AM05 gives GeMg4O8Si in I-4 (remark: doubtful: it includes the strain energy of another functional's geometry) a mixing energy relative to Mg2SiO4 and Mg2GeO4 in the I-42d structure of 4.642 meV/atom.